{"formula": "the product complex of the gas-phase protolysis Ir(EtCp)(cod) + HI → Ir(cod)I + EtCpH", "case": "singlet; EtCpH: 1-ethylcyclopentadiene, cod: 1,5-cyclooctadiene", "xc": "PW6B95-D3(BJ)//ωB97X-D3(BJ)", "remark": "not checked against measurements", "enthalpy relative to the separated reactants at 298 K [kJ/mol]": -53.5}
{"formula": "the gas-phase dissociative electron attachment e⁻ + IrO3 → IrO2⁻ + O", "xc": "ωB97M-V//ωB97X-D3(BJ)", "remark": "not checked against measurements", "thermodynamic threshold (T = 0 K) [eV]": 0.59}